Relaxed structures from a DFT study of iPrOH adsorbed on hydroxylated β-Ga2O3(010), with 5.8 terminal OH and 5.8 bridging OH per nm²

They can include metastable forms and reference structures, such as a clean host or a free molecule. Learned potentials proposed many of the starting structures, and made any amorphous part.

A slab (C3Ga48H40O89), relaxed in r2SCAN+rVV10 with the first 64 atoms held:
180
Lattice="11.595 0 0 -2.9132 11.8541 0 0 0 33" pbc="T T F"
H 0.086 2.013 5
H 5.877 2.017 5.003
H 3.481 5.823 5.08
H 9.279 5.826 5.08
H 0.776 6.104 5.14
H 6.575 6.106 5.142
H 3.143 9.469 5.338
H 8.938 9.467 5.337
O 2.661 6.245 5.365
O 8.458 6.245 5.366
O -0.102 5.953 5.536
O 5.697 5.956 5.538
O 2.764 10.25 5.752
O 8.56 10.249 5.751
O -0.211 1.915 5.909
O 5.583 1.913 5.912
H -0.789 7.461 6.334
H 5.008 7.463 6.335
H 4.661 0.448 6.402
H 10.461 0.448 6.402
H -1.98 11.414 6.382
H 3.818 11.414 6.382
H 4.384 3.201 6.571
H 10.173 3.206 6.567
Ga 0.117 4.928 7.009
Ga 5.914 4.929 7.009
Ga 2.827 6.977 6.999
Ga 8.624 6.977 7
O 1.466 0.061 7.066
O 7.263 0.061 7.067
O -1.32 7.886 7.054
O 4.476 7.888 7.054
O 1.3 11.826 7.138
O 7.098 11.827 7.137
O 1.547 3.789 7.156
O 7.344 3.789 7.156
O 4.306 3.982 7.152
O 10.102 3.982 7.155
O 1.374 8.075 7.207
O 7.172 8.075 7.207
Ga 1.709 9.922 7.244
Ga 7.506 9.922 7.244
Ga 1.116 1.959 7.26
Ga 6.912 1.959 7.261
Ga 2.921 4.041 8.534
Ga 8.717 4.042 8.535
Ga 4.236 1.048 8.644
Ga 10.034 1.049 8.644
O 2.686 2.036 8.598
O 8.483 2.036 8.598
O 0.06 5.902 8.586
O 5.857 5.903 8.587
O 2.857 5.961 8.554
O 8.654 5.961 8.554
Ga -0.029 7.827 8.558
Ga 5.768 7.827 8.558
O 0.17 9.835 8.603
O 5.967 9.835 8.604
Ga -1.381 10.825 8.586
Ga 4.416 10.825 8.587
O 2.834 9.941 8.747
O 8.632 9.941 8.747
O 0.025 1.931 8.768
O 5.823 1.93 8.769
O 9.946 3.982 10.049
O -1.293 7.878 10.041
O 4.507 7.881 10.039
O 1.543 3.852 10.137
O 7.337 3.851 10.135
O 4.144 3.984 10.064
Ga -0.034 4.84 10.074
Ga 5.757 4.842 10.076
Ga 2.9 7.003 10.069
Ga 8.695 7.001 10.07
O 1.329 8.009 10.138
O 7.127 8.011 10.136
O -1.401 11.821 10.15
O 4.277 0.045 10.186
O 10.075 0.05 10.187
Ga 1.33 1.88 10.217
Ga 7.124 1.872 10.222
Ga 1.55 9.988 10.212
Ga 7.344 9.992 10.207
O 4.392 11.815 10.157
O 2.776 2.061 11.65
Ga 8.776 4.046 11.563
Ga 2.988 4.054 11.602
O 0.044 5.896 11.585
O 5.833 5.892 11.588
O 2.816 5.974 11.592
O 8.606 5.962 11.59
Ga -0.125 7.81 11.565
Ga 5.678 7.815 11.563
O 0.095 9.789 11.644
O 5.895 9.809 11.637
Ga 4.355 1.068 11.724
Ga 10.148 1.071 11.725
O 0.167 1.936 11.747
O 5.966 1.933 11.746
O 8.569 2.062 11.656
O 2.711 9.922 11.742
O 8.511 9.932 11.733
Ga -1.472 10.803 11.69
Ga 4.318 10.805 11.708
O 10.069 4.003 13.005
O -1.406 7.842 13.024
O 4.394 7.891 13.012
O 4.236 4.018 13.077
Ga 0.066 4.874 13.103
Ga 5.835 4.875 13.112
Ga 2.821 6.985 13.121
Ga 8.593 6.972 13.125
O 7.044 7.961 13.143
O 4.284 0.014 13.23
O 10.082 0.034 13.246
Ga 1.436 1.9 13.225
O 1.628 3.914 13.174
O 7.412 3.904 13.194
O 1.24 7.941 13.183
Ga 1.445 9.952 13.229
Ga 7.243 9.961 13.211
O -1.421 11.821 13.228
Ga 7.217 1.893 13.262
O 4.37 11.824 13.255
Ga 8.971 4.007 14.526
Ga -0.293 7.846 14.534
Ga 5.513 7.865 14.524
O 2.803 2.114 14.596
O 8.627 2.151 14.614
O 5.909 5.981 14.601
O 0.041 9.707 14.595
O 5.86 9.71 14.585
O 5.859 1.93 14.67
O 0.09 1.972 14.72
Ga 3.12 3.994 14.65
O 0.071 5.904 14.673
O 8.626 5.921 14.656
O 2.909 5.97 14.664
O 2.747 9.899 14.743
O 8.549 9.874 14.729
Ga 4.238 1.008 14.788
Ga 10.051 1.023 14.811
Ga -1.409 10.809 14.774
Ga 4.404 10.804 14.8
H 5.707 2.767 15.166
H -0.579 5.432 15.296
H 5.476 5.485 15.334
H 3.435 6.491 15.341
H 9.133 6.4 15.365
H 7.999 10.276 15.439
H 0.668 1.702 15.459
H 2.213 10.305 15.466
O 4.641 4.014 15.817
H 1.213 5.012 15.78
O 10.113 4.273 15.973
O -1.321 7.553 16.045
O 4.486 7.563 16.046
H 10.72 3.531 16.077
O 1.639 4.2 16.132
O 10.254 0.003 16.295
O -1.397 11.759 16.321
O 1.48 11.848 16.28
H -1.732 8.346 16.402
H 4.113 8.355 16.444
O 4.595 11.519 16.44
H 6.74 0.185 16.704
H -2.277 11.725 16.728
H 0.604 11.709 16.67
H 6.452 11.705 16.67
H 4.479 3.904 16.756
C 1.973 4.417 17.536
H 2.951 2.48 17.575
H 2.887 5.025 17.568
H 0.667 6.139 17.706
H 1.283 2.474 18.133
C 2.21 3.051 18.139
H -0.081 4.609 18.17
C 0.847 5.181 18.2
H 2.552 3.148 19.17
H 1.106 5.38 19.241

A slab (C3Ga48H40O89), relaxed in r2SCAN+rVV10 with the first 64 atoms held:
180
Lattice="11.595 0 0 -2.9132 11.8541 0 0 0 33" pbc="T T F"
H 0.086 2.013 5
H 5.877 2.017 5.003
H 3.481 5.823 5.08
H 9.279 5.826 5.08
H 0.776 6.104 5.14
H 6.575 6.106 5.142
H 3.143 9.469 5.338
H 8.938 9.467 5.337
O 2.661 6.245 5.365
O 8.458 6.245 5.366
O -0.102 5.953 5.536
O 5.697 5.956 5.538
O 2.764 10.25 5.752
O 8.56 10.249 5.751
O -0.211 1.915 5.909
O 5.583 1.913 5.912
H -0.789 7.461 6.334
H 5.008 7.463 6.335
H 4.661 0.448 6.402
H 10.461 0.448 6.402
H -1.98 11.414 6.382
H 3.818 11.414 6.382
H 4.384 3.201 6.571
H 10.173 3.206 6.567
Ga 0.117 4.928 7.009
Ga 5.914 4.929 7.009
Ga 2.827 6.977 6.999
Ga 8.624 6.977 7
O 1.466 0.061 7.066
O 7.263 0.061 7.067
O -1.32 7.886 7.054
O 4.476 7.888 7.054
O 1.3 11.826 7.138
O 7.098 11.827 7.137
O 1.547 3.789 7.156
O 7.344 3.789 7.156
O 4.306 3.982 7.152
O 10.102 3.982 7.155
O 1.374 8.075 7.207
O 7.172 8.075 7.207
Ga 1.709 9.922 7.244
Ga 7.506 9.922 7.244
Ga 1.116 1.959 7.26
Ga 6.912 1.959 7.261
Ga 2.921 4.041 8.534
Ga 8.717 4.042 8.535
Ga 4.236 1.048 8.644
Ga 10.034 1.049 8.644
O 2.686 2.036 8.598
O 8.483 2.036 8.598
O 0.06 5.902 8.586
O 5.857 5.903 8.587
O 2.857 5.961 8.554
O 8.654 5.961 8.554
Ga -0.029 7.827 8.558
Ga 5.768 7.827 8.558
O 0.17 9.835 8.603
O 5.967 9.835 8.604
Ga -1.381 10.825 8.586
Ga 4.416 10.825 8.587
O 2.834 9.941 8.747
O 8.632 9.941 8.747
O 0.025 1.931 8.768
O 5.823 1.93 8.769
O -1.293 7.877 10.041
O 4.507 7.885 10.039
O 1.544 3.849 10.134
O 7.336 3.852 10.134
O 4.145 3.98 10.062
O 9.945 3.982 10.052
Ga -0.032 4.835 10.068
Ga 5.756 4.842 10.075
Ga 2.902 7.004 10.069
Ga 8.693 7.006 10.066
O 1.329 8.007 10.138
O 7.127 8.017 10.136
O 4.279 0.043 10.185
O 10.073 0.055 10.192
Ga 1.331 1.875 10.217
Ga 7.126 1.871 10.221
Ga 1.549 9.987 10.211
Ga 7.345 9.998 10.21
O -1.398 11.815 10.154
O 4.391 11.816 10.157
O 2.78 2.054 11.65
Ga 2.988 4.048 11.597
Ga 8.77 4.05 11.561
O 0.044 5.889 11.58
O 5.832 5.9 11.579
O 2.819 5.969 11.587
O 8.602 5.967 11.585
Ga -0.124 7.805 11.563
Ga 5.678 7.824 11.564
O 0.096 9.784 11.646
O 5.894 9.816 11.641
Ga 4.357 1.062 11.726
Ga 10.151 1.075 11.736
O 0.175 1.931 11.743
O 5.966 1.932 11.744
O 8.57 2.067 11.659
O 2.712 9.916 11.74
O 8.508 9.942 11.739
Ga -1.47 10.803 11.701
Ga 4.314 10.807 11.708
O 10.051 4.024 13.019
O -1.401 7.833 13.027
O 4.39 7.884 13.014
O 4.245 4.022 13.069
Ga 0.069 4.852 13.085
Ga 5.835 4.891 13.104
Ga 2.823 6.968 13.123
Ga 8.586 6.985 13.114
O 7.037 7.969 13.138
O 4.287 0.006 13.23
Ga 1.446 1.883 13.235
O 1.64 3.913 13.165
O 7.405 3.915 13.188
O 1.243 7.923 13.182
Ga 1.452 9.944 13.229
Ga 7.241 9.982 13.22
O -1.423 11.812 13.25
O 10.087 0.059 13.27
Ga 7.208 1.892 13.259
O 4.367 11.824 13.254
Ga 8.942 4.01 14.518
Ga -0.278 7.839 14.527
Ga 5.508 7.871 14.524
O 0.047 2.027 14.609
O 2.82 2.11 14.59
O 8.588 2.162 14.62
Ga 3.14 3.984 14.638
O 5.909 5.987 14.601
O 0.052 9.692 14.585
O 5.859 9.714 14.589
O 5.846 1.931 14.666
O 0.065 5.877 14.666
O 8.62 5.941 14.656
O 2.889 5.95 14.671
O 2.756 9.893 14.742
O 8.548 9.865 14.717
Ga 4.237 0.99 14.796
Ga 10.045 1.075 14.832
Ga -1.401 10.791 14.794
Ga 4.406 10.812 14.805
H 5.712 2.757 15.178
H 0.331 2.59 15.345
H -0.596 5.448 15.28
H 5.46 5.485 15.324
H 9.14 6.435 15.344
H 3.416 6.469 15.347
H 8.015 10.258 15.443
H 2.218 10.301 15.463
H 1.137 4.918 15.749
O 4.64 4.039 15.823
O 10.11 4.149 15.985
O 4.479 7.56 16.044
O 1.568 4.09 16.056
O -1.288 7.527 16.054
O 10.282 0.047 16.301
O 1.498 11.828 16.283
H 4.091 8.352 16.429
O -1.323 11.515 16.443
O 4.592 11.532 16.443
H -1.637 8.328 16.456
H 6.714 0.16 16.712
H 0.62 11.671 16.669
H 6.49 11.733 16.688
H -2.213 11.778 16.722
H 4.44 4.007 16.761
H 9.672 4.438 16.791
H 1.84 1.906 17.417
C 1.522 4.041 17.514
H 1.544 6.19 17.737
H 3.292 2.814 17.817
H 0.457 3.974 17.759
H 3.147 5.449 17.806
C 2.21 2.774 17.964
C 2.1 5.318 18.09
H 2.027 2.622 19.028
H 2.038 5.298 19.179

A slab (C3Ga48H40O89), relaxed in r2SCAN+rVV10 with the first 64 atoms held:
180
Lattice="11.595 0 0 -2.9132 11.8541 0 0 0 33" pbc="T T F"
H 0.086 2.013 5
H 5.877 2.017 5.003
H 3.481 5.823 5.08
H 9.279 5.826 5.08
H 0.776 6.104 5.14
H 6.575 6.106 5.142
H 3.143 9.469 5.338
H 8.938 9.467 5.337
O 2.661 6.245 5.365
O 8.458 6.245 5.366
O -0.102 5.953 5.536
O 5.697 5.956 5.538
O 2.764 10.25 5.752
O 8.56 10.249 5.751
O -0.211 1.915 5.909
O 5.583 1.913 5.912
H -0.789 7.461 6.334
H 5.008 7.463 6.335
H 4.661 0.448 6.402
H 10.461 0.448 6.402
H -1.98 11.414 6.382
H 3.818 11.414 6.382
H 4.384 3.201 6.571
H 10.173 3.206 6.567
Ga 0.117 4.928 7.009
Ga 5.914 4.929 7.009
Ga 2.827 6.977 6.999
Ga 8.624 6.977 7
O 1.466 0.061 7.066
O 7.263 0.061 7.067
O -1.32 7.886 7.054
O 4.476 7.888 7.054
O 1.3 11.826 7.138
O 7.098 11.827 7.137
O 1.547 3.789 7.156
O 7.344 3.789 7.156
O 4.306 3.982 7.152
O 10.102 3.982 7.155
O 1.374 8.075 7.207
O 7.172 8.075 7.207
Ga 1.709 9.922 7.244
Ga 7.506 9.922 7.244
Ga 1.116 1.959 7.26
Ga 6.912 1.959 7.261
Ga 2.921 4.041 8.534
Ga 8.717 4.042 8.535
Ga 4.236 1.048 8.644
Ga 10.034 1.049 8.644
O 2.686 2.036 8.598
O 8.483 2.036 8.598
O 0.06 5.902 8.586
O 5.857 5.903 8.587
O 2.857 5.961 8.554
O 8.654 5.961 8.554
Ga -0.029 7.827 8.558
Ga 5.768 7.827 8.558
O 0.17 9.835 8.603
O 5.967 9.835 8.604
Ga -1.381 10.825 8.586
Ga 4.416 10.825 8.587
O 2.834 9.941 8.747
O 8.632 9.941 8.747
O 0.025 1.931 8.768
O 5.823 1.93 8.769
O -1.29 7.885 10.039
O 4.505 7.878 10.042
O 7.341 3.849 10.135
O 1.538 3.852 10.133
O 4.148 3.982 10.05
O 9.942 3.982 10.062
Ga -0.042 4.842 10.075
Ga 5.765 4.836 10.069
Ga 2.895 7.007 10.065
Ga 8.7 7.004 10.069
O 1.329 8.017 10.136
O 7.126 8.006 10.138
O 10.075 0.042 10.184
O 4.276 0.055 10.193
Ga 1.327 1.871 10.22
Ga 7.129 1.874 10.219
Ga 1.548 9.998 10.211
Ga 7.346 9.986 10.211
O -1.407 11.816 10.156
O 4.399 11.815 10.156
Ga 8.785 4.048 11.597
Ga 2.971 4.051 11.558
O 0.034 5.901 11.58
O 5.841 5.888 11.582
O 2.804 5.968 11.583
O 8.616 5.969 11.588
Ga -0.12 7.825 11.563
Ga 5.674 7.803 11.563
O 0.097 9.817 11.64
O 5.893 9.783 11.646
Ga 4.352 1.076 11.736
Ga 10.153 1.062 11.724
O 0.167 1.932 11.742
O 5.972 1.932 11.746
O 2.771 2.067 11.656
O 8.577 2.055 11.65
O 2.711 9.941 11.741
O 8.509 9.914 11.739
Ga -1.484 10.805 11.706
Ga 4.328 10.802 11.703
O 4.25 4.024 13.016
O 4.398 7.83 13.028
O -1.406 7.885 13.014
O 10.04 4.024 13.069
Ga 0.035 4.892 13.106
Ga 5.864 4.85 13.088
Ga 2.788 6.986 13.111
Ga 8.623 6.967 13.124
O 1.239 7.971 13.139
O 10.082 0.003 13.226
Ga 7.241 1.882 13.238
O 1.604 3.916 13.185
O 7.436 3.913 13.167
O 7.041 7.92 13.183
Ga 7.249 9.941 13.229
Ga 1.445 9.985 13.223
O 4.29 0.061 13.271
Ga 1.409 1.89 13.256
O -1.432 11.823 13.251
O 4.374 11.811 13.251
Ga 3.136 4.011 14.513
Ga 5.521 7.832 14.528
Ga -0.286 7.873 14.524
O 5.844 2.038 14.617
O 8.615 2.109 14.59
O 2.788 2.16 14.612
Ga 8.931 3.985 14.634
O 0.108 5.986 14.604
O 0.062 9.717 14.589
O 5.85 9.687 14.586
O 0.046 1.932 14.658
O 2.817 5.945 14.653
O 5.867 5.868 14.672
O 8.696 5.957 14.677
O 2.752 9.871 14.723
O 8.554 9.894 14.742
Ga 10.035 0.988 14.79
Ga 4.248 1.079 14.832
Ga -1.391 10.815 14.804
Ga 4.4 10.791 14.796
H -0.1 2.766 15.158
H 5.209 5.428 15.284
H -0.334 5.489 15.331
H 3.343 6.435 15.339
H 9.23 6.479 15.346
H 6.147 2.545 15.384
H 2.221 10.271 15.448
H 8.017 10.302 15.463
O 10.436 4.026 15.821
H 6.97 4.936 15.779
O 4.295 4.15 15.977
O -1.317 7.565 16.044
O 7.404 4.114 16.097
O 4.511 7.523 16.056
O 4.489 0.054 16.301
O 7.299 11.837 16.284
H -1.708 8.356 16.424
O -1.205 11.537 16.441
O 4.505 11.519 16.44
H 4.156 8.325 16.451
H 0.917 0.164 16.708
H 0.699 11.74 16.69
H 6.417 11.675 16.661
H 3.632 11.823 16.726
H 10.264 3.908 16.758
H 3.87 4.483 16.773
H 8.824 2.385 17.451
C 7.721 4.257 17.515
H 8.595 4.918 17.585
H 6.271 5.85 17.77
H 7.154 2.239 17.975
C 8.041 2.873 18.033
H 5.692 4.231 18.215
C 6.553 4.9 18.231
H 8.36 2.928 19.075
H 6.826 5.095 19.269

A slab (C3Ga48H40O89), relaxed in r2SCAN+rVV10 with the first 64 atoms held:
180
Lattice="11.595 0 0 -2.9132 11.8541 0 0 0 33" pbc="T T F"
H 0.086 2.013 5
H 5.877 2.017 5.003
H 3.481 5.823 5.08
H 9.279 5.826 5.08
H 0.776 6.104 5.14
H 6.575 6.106 5.142
H 3.143 9.469 5.338
H 8.938 9.467 5.337
O 2.661 6.245 5.365
O 8.458 6.245 5.366
O -0.102 5.953 5.536
O 5.697 5.956 5.538
O 2.764 10.25 5.752
O 8.56 10.249 5.751
O -0.211 1.915 5.909
O 5.583 1.913 5.912
H -0.789 7.461 6.334
H 5.008 7.463 6.335
H 4.661 0.448 6.402
H 10.461 0.448 6.402
H -1.98 11.414 6.382
H 3.818 11.414 6.382
H 4.384 3.201 6.571
H 10.173 3.206 6.567
Ga 0.117 4.928 7.009
Ga 5.914 4.929 7.009
Ga 2.827 6.977 6.999
Ga 8.624 6.977 7
O 1.466 0.061 7.066
O 7.263 0.061 7.067
O -1.32 7.886 7.054
O 4.476 7.888 7.054
O 1.3 11.826 7.138
O 7.098 11.827 7.137
O 1.547 3.789 7.156
O 7.344 3.789 7.156
O 4.306 3.982 7.152
O 10.102 3.982 7.155
O 1.374 8.075 7.207
O 7.172 8.075 7.207
Ga 1.709 9.922 7.244
Ga 7.506 9.922 7.244
Ga 1.116 1.959 7.26
Ga 6.912 1.959 7.261
Ga 2.921 4.041 8.534
Ga 8.717 4.042 8.535
Ga 4.236 1.048 8.644
Ga 10.034 1.049 8.644
O 2.686 2.036 8.598
O 8.483 2.036 8.598
O 0.06 5.902 8.586
O 5.857 5.903 8.587
O 2.857 5.961 8.554
O 8.654 5.961 8.554
Ga -0.029 7.827 8.558
Ga 5.768 7.827 8.558
O 0.17 9.835 8.603
O 5.967 9.835 8.604
Ga -1.381 10.825 8.586
Ga 4.416 10.825 8.587
O 2.834 9.941 8.747
O 8.632 9.941 8.747
O 0.025 1.931 8.768
O 5.823 1.93 8.769
O 4.15 3.979 10.047
O 9.949 3.976 10.046
O -1.293 7.883 10.038
O 4.506 7.88 10.04
O 1.542 3.845 10.134
O 7.339 3.844 10.134
Ga -0.035 4.837 10.068
Ga 5.763 4.836 10.068
Ga 2.898 7.004 10.073
Ga 8.697 7.003 10.072
O 1.329 8.015 10.138
O 7.13 8.015 10.138
O 10.072 0.048 10.189
O 4.274 0.053 10.195
Ga 1.33 1.867 10.22
Ga 7.124 1.868 10.222
Ga 1.546 9.995 10.211
Ga 7.347 9.993 10.213
O -1.401 11.813 10.158
O 4.397 11.816 10.153
Ga 2.985 4.045 11.561
Ga 8.784 4.04 11.559
O 0.043 5.904 11.567
O 5.855 5.9 11.566
O 2.813 5.963 11.592
O 8.613 5.955 11.587
Ga -0.125 7.821 11.563
Ga 5.677 7.816 11.564
O 5.888 9.799 11.649
Ga 10.149 1.06 11.736
O 0.174 1.915 11.744
O 5.965 1.923 11.748
O 2.777 2.058 11.663
O 8.574 2.061 11.662
O 0.092 9.803 11.656
O 2.701 9.944 11.737
O 8.505 9.945 11.745
Ga -1.477 10.814 11.716
Ga 4.317 10.807 11.7
Ga 4.352 1.057 11.751
O 4.297 4.01 12.999
O 10.091 4.01 13
O -1.423 7.85 13.01
O 4.395 7.826 13.011
Ga 0.081 4.902 13.089
Ga 5.88 4.904 13.092
Ga 2.799 6.966 13.137
Ga 8.591 6.953 13.13
O 1.636 3.921 13.164
O 7.428 3.905 13.176
O 1.231 7.934 13.159
O 7.043 7.946 13.157
Ga 7.246 9.949 13.233
Ga 1.451 9.956 13.242
O 4.361 11.832 13.24
O 4.275 0.03 13.288
O 10.063 0.026 13.258
Ga 1.413 1.899 13.256
Ga 7.205 1.897 13.258
O -1.428 11.825 13.271
Ga 3.208 4 14.508
Ga 9.007 3.993 14.512
Ga -0.319 7.848 14.523
Ga 5.479 7.86 14.54
O 0.02 1.976 14.633
O 2.781 2.174 14.618
O 8.584 2.163 14.637
O 0.097 5.955 14.623
O 5.903 5.965 14.614
O 0.057 9.689 14.607
O 5.859 9.694 14.603
O 2.835 9.8 14.607
O 5.843 1.94 14.689
O 2.86 5.892 14.677
O 8.646 5.88 14.664
O 8.551 9.876 14.741
Ga 10.013 1.022 14.821
Ga -1.395 10.797 14.813
Ga 4.404 10.802 14.776
Ga 4.209 1.027 14.851
H -0.03 2.749 15.224
H 5.718 2.767 15.2
H -0.369 5.46 15.341
H 5.458 5.482 15.348
H 9.18 6.401 15.342
H 3.397 6.399 15.361
H 2.463 9.626 15.52
H 8.017 10.304 15.453
O 4.548 4.036 15.848
O 10.325 4.053 15.873
O -1.434 7.538 15.987
O 4.424 7.517 16.027
O 10.275 0.003 16.291
H -1.939 8.313 16.253
O 4.589 11.652 16.349
H 6.949 0.584 16.4
O 4.242 0.253 16.476
H 4.026 8.264 16.491
O -1.317 11.515 16.463
H 0.739 0.031 16.717
H 3.305 0.117 16.73
H 1.529 7.181 16.683
H 6.479 11.682 16.665
H 4.267 3.881 16.754
H 10.019 4.024 16.783
O 2.282 9.653 17.133
H 2.069 10.615 17.057
H 0.255 9.261 17.217
C 1.408 7.521 17.716
C 1.163 9.012 17.778
H 0.565 6.98 18.146
H 2.319 7.264 18.263
C 1.028 9.529 19.197
H 0.878 10.61 19.198
H 0.17 9.069 19.69
H 1.929 9.302 19.771
